First-principles data

Calculations on Hf2MoTiO8 (P-42m, No. 111) with DFT-r2SCAN yield a net spin moment of 0.17 μ_B/atom.